Calculated properties

Heusler MgNi2In (Fm-3m), averaged over orientations, single crystal with fully diffuse surfaces by PBEsol + a Boltzmann size-effect model (remark: not checked against measurements; its bulk resistivity comes from a calculation that missed its lab check) => resistivity of a 5 nm wide square wire at 295 K 21.8 uOhm cm, resistivity of a 10 nm wide square wire at 295 K 14.1 uOhm cm, resistivity of a 20 nm wide square wire at 295 K 10.1 uOhm cm, resistivity of a 50 nm wide square wire at 295 K 7.67 uOhm cm
Pd-Be compound Pd₂Be (I4/mmm, no. 139), (100) top surface, current in that plane and perpendicular to [010], single crystal with fully diffuse surfaces by r2SCAN + a Boltzmann size-effect model (remark: not checked against measurements; its bulk resistivity comes from a calculation that missed its lab check) => resistivity of a 5 nm wide square wire at 295 K 28.5 uOhm cm, resistivity of a 10 nm wide square wire at 295 K 16.4 uOhm cm, resistivity of a 20 nm wide square wire at 295 K 10.4 uOhm cm
NbRh (Pmma), averaged over orientations, single crystal with fully diffuse surfaces by PBEsol + a Boltzmann size-effect model (remark: not checked against measurements; its bulk resistivity comes from a calculation that missed its lab check; the lattice has imaginary phonons at 295 K in one or more functionals) => resistivity of a 5 nm wide square wire at 295 K 53.0 uOhm cm, resistivity of a 10 nm wide square wire at 295 K 43.8 uOhm cm, resistivity of a 20 nm wide square wire at 295 K 39.4 uOhm cm, resistivity of a 50 nm wide square wire at 295 K 36.9 uOhm cm
fluorite-type CoSi₂ (Fm3̄m, no. 225), (111) top surface, current in that plane and perpendicular to [10-1], single crystal with fully diffuse surfaces by r2SCAN + a Boltzmann size-effect model (remark: not checked against measurements; its bulk resistivity comes from a calculation that missed its lab check) => resistivity of a 5 nm wide square wire at 295 K 27.3 uOhm cm, resistivity of a 10 nm wide square wire at 295 K 17.8 uOhm cm, resistivity of a 20 nm wide square wire at 295 K 13.1 uOhm cm